Computed values

Calculations on SiH4 on the bare iridium (111) surface (coverage 0.98 per nm², reacted: split into SiH (on Ir) and 3 × H (on Ir), 3 Si-H bonds opened) with r2SCAN+rVV10 yield a shortest bond from adsorbate Si to surface Ir of 2.28 Å and a shortest bond from adsorbate H to surface Ir of 1.60 Å.